## α-cristobalite SiO2(101) with 4.9 single silanols per nm², reaction O-H* + BCl3 + NMe3 → O-BCl2* + NMe3·HCl (first ligand exchange), 1.63 nm² cell
HSE06-D3(BJ)//r2SCAN+rVV10 with a CCSD(T) cluster correction results
remark: not checked against measurements
co-adsorption energy of both molecules before reaction (negative if bound): -2.29 eV